First-principles data

Na2W2O7 (sodium ditungstate) in Cmc21, No. 36
functional: DFT-HSE06
calculated Eg^dir: 3.84 eV